First-principles data

According to HSE06 with spin-orbit coupling where it matters, over all directions, Ba3Sb2O8 in R-3m has a me* of 0.43 m_e.